Computed values

crystal & symmetry & case & method & result \\
\hline
monoclinic Sc5Se4Te4 & C2/m, monoclinic & - & r2SCAN+rVV10 & ρ 5.02 g cm⁻³; energy above the convex hull of competing phases 48 meV per atom; cohesive energy Ec 4.84 eV/atom; electronic DOS g(EF) 0.18 per eV per atom \\
Ba3Cu2Sc2O5Te2 & I4/mmm & - & HSE & volume 18.6 Å³ per atom \\
monoclinic SiTe2 (silicon ditelluride) & P21/c, monoclinic & - & HSE06+D3 & volume 30.7 Å³ per atom \\
cubic AlLiMgRu & F-43m, cubic & - & r²SCAN & formation energy per atom -0.27 eV/atom \\
CsAgHfS3 & P21/m & - & HSE & volume 26.3 Å³ per atom \\
hexagonal N10Y2Zr7 & P63/mmc, hexagonal & - & r²SCAN & volume 12.8 Å³ per atom \\
Li3SbO4 & P2/c & - & r²SCAN & net magnetization 0.00 μ_B/atom \\
monoclinic CuNaO3Rb4 & C2/m, monoclinic & - & r2SCAN+rVV10 & B0 18 GPa \\
orthorhombic Hf5N8Ti2 & Immm, orthorhombic & compare: mixture & LDA & theoretical LDA band gap 0.00 eV \\
orthorhombic RuSi (ruthenium monosilicide) & Pnma, orthorhombic & - & r²SCAN & net magnetization 0.00 μ_B/atom \\
triclinic AsCu2Li4S8Sb & P1, triclinic & - & r²SCAN & net magnetization 0.00 μ_B/atom \\
orthorhombic PtGe2 (platinum digermanide) & Pnnm, orthorhombic & - & r²SCAN & formation energy per atom -0.33 eV/atom \\